| formula | symmetry | system | method | remark | isotropic ¹⁷⁷Hf hyperfine coupling a [MHz] | axial ¹⁷⁷Hf hyperfine coupling b (A∥ = a + 2b) [MHz] |
|---|---|---|---|---|---|---|
| monoclinic HfO2 | P21/c | Sc on Hf's site next to Sn on Hf's site, charge 0, spin 1/2, about C1 symmetry, nucleus: Hf with 7 O at 2.04 to 2.23 Å, 2.23 Å from the atom with the most spin | DD-PBE0 on HSE06 geometries | the isotropic part lacks core polarization | -14.1 | -0.66 |